DD-r²SCAN predicts that Cu on Hf's site in HfSiO4 [I41/amd] (net spin 2 μB at charge -1 and 1 μB at charge -2) (remark: such values missed their lab check) has a Franck–Condon energy E_FC in final charge state -1, from the ground-state geometry of initial charge state -2 of 1.22 eV, a S_HR in charge state -1, from the geometry of charge state -2 of 27, an effective phonon energy ħΩ in charge state -1, along the -1/-2 configuration coordinate of 38 meV, a Franck–Condon energy E_FC in final charge state -2, from the ground-state geometry of initial charge state -1 of 1.26 eV, a S_HR in charge state -2, from the geometry of charge state -1 of 41 and an effective phonon energy ħΩ in charge state -2, along the -1/-2 configuration coordinate of 25 meV. LAK on r²SCAN geometries predicts that the nearest metal to an H on metal at an O vacancy holding one H (charge +1) in amorphous In-Ga-Zn-O (In:Ga:Zn = 3:1:1) (remark: such values missed their lab check, which had only other elements; a learned potential made the glass; some sites include a lasting rearrangement of the glass) has an unsigned ¹¹⁵In QCC (C_Q), avg. of 10 In sites of 197 MHz, a smallest ¹¹⁵In NMR quadrupolar coupling magnitude C_Q among 10 sites where the atom in question is indium of 76 MHz, a maximum magnitude of the ¹¹⁵In quadrupolar coupling constant C_Q over 10 In sites of 360 MHz, a ¹¹⁵In NQCC (C_Q) magnitude scatter (1σ, N = 10 In sites) of 95 MHz, a mean absolute value of C_Q(In-115) over the 6 sites bonded to 4 O plus 1 H of 206 MHz and a mean absolute value of C_Q(In-115) over the 4 sites bonded to 5 O plus 1 H of 184 MHz.